r2SCAN+rVV10 gives the reaction O-H* + HfCp(NMe2)3 → O-Hf(C5H5)(NMe2)2* + HNMe2 (HfCp(NMe2)3 = (cyclopentadienyl)tris(dimethylamido)hafnium) on hydroxylated (-111) surface of monoclinic HfO₂ with terminal and bridging OH coverages of 2.3 and 2.3 nm⁻², respectively (1.31 nm² surface unit cell) a net Bader charge of the reacting H atom at the TS of 0.60 e, a net Bader charge of the reacting Hf atom at the TS of 2.45 e and a net Bader charge of the reacting N atom at the TS of -1.22 e.